Calculated properties

A surface Hf atom (bonded to 4 F and 4 O; 2.2 Å below the adsorbate-free surface's top heavy atom; one of 2 alike) beside intact adsorbed TiCl4 on fluorinated monoclinic HfO2(-111) with a surface F density of 18.3 × 10¹⁴ cm⁻² (coverage 0.76 per nm²) was studied in PBEsol ΔSCF on r2SCAN+rVV10 geometries (remark: its lab check passed, but had no case like this; the surface is metastable, as it has a lower form; partly dissociated, with a bond stretched by over 18%; a bond of the surface opens; less sure for a transition metal in a compound), where its ΔEB(Hf 4f7/2) relative to the substrate line equals 0.91 eV.